Computed values

Task: estimate the r2SCAN result for an O atom (bonded to 2 In and 1 Zn; 3.00 Å from the defect) at an O vacancy holding two H (charge 0; as two H on metals; the missing O was bonded to 2 In and 1 Zn; nearest metals In at 2.0 Å, Zn at 2.1 Å, In at 2.1 Å, Zn at 3.6 Å and Zn at 3.6 Å) in low-density amorphous structure of InGaZnO4 at 5.53 grams per cubic centimetre (remark: not checked against measurements; a learned potential made the glass; with the core hole its sign may differ).
Answer: initial-state chemical shift of the O 1s binding energy from its mean in the defect-free film -0.27 eV and initial-state ΔBE(O 1s) vs. the same atom without the defect 0.14 eV

Q: What does r2SCAN give for an O atom (bonded to 1 In and 2 Ga; 3.80 Å from the defect) at interstitial H (charge +1; as a hydroxyl; nearest metals Zn at 2.4 Å, Zn at 2.6 Å, In at 2.7 Å, In at 2.7 Å and In at 2.8 Å) in non-crystalline In–Ga–Zn oxide with [In]:[Ga]:[Zn] = 2:2:1 (remark: not checked against measurements; a learned potential made the glass; without the cell's charged background, about 0.2 eV higher per unit of positive charge; with the core hole its sign may differ)?
A: The initial-state chemical shift of the O 1s binding energy from its mean in the defect-free film is -0.08 eV and the initial-state ΔBE(O 1s) vs. the same atom without the defect is 0.34 eV.